compound  case  theory  remark  net charge on Si from ground-state IAO population analysis [e]
(110)Si/SiO2 structure  Si atom (bonded to 2 O at 1.62 Å and 2 Si at 2.32 to 2.35 Å; bonded to the added O; 1.0 Å into the Si from the interface) at interstitial O (charge 0; 0.3 Å into the Si from the interface) in a stack  HSE  one small model of the interface  1.03
HfO2/SiO2 bilayer on (001) silicon  Si atom (bonded to 4 O at 1.61 to 1.64 Å; bonded to the added O; 2.6 Å into the amorphous SiO2 from the Si/SiO2 interface at the channel's upper face) at interstitial O (charge 0; 1.4 Å into the amorphous SiO2 from the Si/SiO2 interface at the channel's upper face) in a stack  HSE  one small model of the interface; atoms move off their sites  1.85